Q: What does r2SCAN+rVV10 give for acetylacetone (enol) adsorbed on fluorinated α-Al2O3(0001), with 5.1 terminal F and 5.1 bridging F per nm² (non-dissociative adsorption, θ = 0.73 nm⁻²) (remark: a bond of the surface opens)?
A: The distortion energy of the surface on adsorption is 2.10 eV, the adsorbate strain energy (distortion/interaction analysis) is 0.22 eV, the adsorbate-slab interaction energy, excluding deformation energies is -4.21 eV and the non-local dispersion part of the adsorption energy is -0.49 eV.

Q: What does r2SCAN+rVV10 give for SiMe3Cl adsorbed on graphite(0001) (non-dissociative adsorption, θ = 0.77 nm⁻²)?
A: The distortion energy of the surface on adsorption is 0.00 eV, the adsorbate strain energy (distortion/interaction analysis) is 0.00 eV, the adsorbate-slab interaction energy, excluding deformation energies is -0.40 eV and the non-local dispersion part of the adsorption energy is -0.30 eV.